Compound; Space group; System; Theory; Result
NbN (niobium(III) nitride); I41md; -2.4% biaxial strain in the (001) plane; HSE06; calculated minimum direct band gap 1.261 eV
ordered Al0.25Ga0.75N; Cm; -; PBEsol; V/N 11 A^3/atom